Calculated properties

## non-crystalline HfO2 with 6.7 surface OH groups per square nanometer, reaction O-[C4H12NSi]* + Hf(OtBu)4 → O-Hf(OtBu)3* + [C4H12NSi]OtBu (Hf(OtBu)4 = tetrakis(tert-butoxo)hafnium) at a full inhibitor layer of bis(dimethylamino)dimethylsilane (bound by SiMe2(NMe2)2 + H* → SiC4H12N* + C2H7N; 1.7 per nm²), 1.19 nm² surface unit cell, gas-phase pressure of 10 Pa
transition-state theory on r2SCAN+rVV10 results
remark: not checked against measurements; crowded by its periodic images; from a constrained structure, not a true saddle; one patch of a glass that a learned potential made; the separated products may be too high; with estimated vibrations
log10 of the net rate per site in s⁻¹ at 150 °C, ignoring competing reactions: -20.0
log10 of the net rate per site in s⁻¹ at 250 °C, ignoring competing reactions: -17.0
log10 of the net rate per site in s⁻¹ at 350 °C, ignoring competing reactions: -14.9

## gaseous Sn(GeH3)Cl3, name: trichloro(germyl)tin
binary-encounter-Bethe (BEB) theory on Hartree-Fock orbitals with an ωB97M-V threshold results
remark: not checked against measurements
total electron impact ionisation cross-section at 12 eV: 0.227 Å²
total electron impact ionisation cross-section at 15 eV: 2.00 Å²
total electron impact ionisation cross-section at 20 eV: 6.38 Å²
total electron impact ionisation cross-section at 30 eV: 12.0 Å²
total electron impact ionisation cross-section at 50 eV: 16.1 Å²
total electron impact ionisation cross-section at 70 eV: 16.6 Å²

## the gas-phase insertion SiH3N(CH3)2 + SiH2 → CH3N(CH3)SiH2SiH3
ωB97M-V//ωB97X-D3(BJ) results
298 K reaction enthalpy: -214.6 kJ mol⁻¹
reaction free energy ΔG at 100 °C and 1 bar: -159.2 kJ mol⁻¹
reaction free energy ΔG at 200 °C and 1 bar: -143.9 kJ mol⁻¹
reaction free energy ΔG at 300 °C and 1 bar: -128.7 kJ mol⁻¹
reaction free energy ΔG at 400 °C and 1 bar: -113.6 kJ mol⁻¹

## a-SiC:H with 42 at.% H (modeled as Si40C44H60), reaction Si-CH3 + H2 → Si-H + CH4 of one molecule with one Si-CH3 bond, at one 1.88 Å bond picked for a low transition state and for a low product, with the attacked Si bonded to 2 C and 2 Si, and the leaving C to 3 H and 1 Si at angles of 108°, 109° and 114° to the bond
rev-vdW-DF2 on r2SCAN+rVV10 geometries results
remark: not checked against measurements; the glass is a bond-switching model
insertion energy of the intact molecule from the gas phase to a site beside the bond in the empty glass: 0.54 eV